Simulation summary

Compound; Space group; System; Theory; Magnetization M [μB/atom]
UAg2Tl2Se4; C2/m; -; r²SCAN; 0.2
MnNi4Pt; P2/m; -; GGA-PBEsol; 1.0
IrO8V2W; Imm2; -; HSE; 0.2
BiGdPd; F-43m; (1 1 0) facet, d_slab = 11.8 Å; GGA-PBEsol; 2.3
Co3NiPd; Cmcm; (0 1 0) facet, d_slab = 11.2 Å; r²SCAN; 1.3
Ce2In; -; slab cut parallel to the (11-20) plane, ≈8-Å-thick layer; GGA-PBEsol; 0.7
HfFeRhAl; -; (110) film, about 9 Å thick, with Tl for the outermost Al; r²SCAN; 0.2
TbNi2Si2; I4/mmm; (100) surface, 5.9 Å film; GGA-PBEsol; 1.2
scheelite-type GeO4U; -; (0 0 1) facet, d_slab = 11.0 Å; MS-B86bl; 0.3
CoCu2Ni2; P-3m1; (10-10) facet, d_slab = 8.6 Å; r²SCAN+rVV10; 0.7
Li2O6RuSn; Pnn2; (1 0 0) facet, d_slab = 4.9 Å; vdW-DF; 0.0
CuHgO2; C2/m; -; GGA-PBEsol; 0.1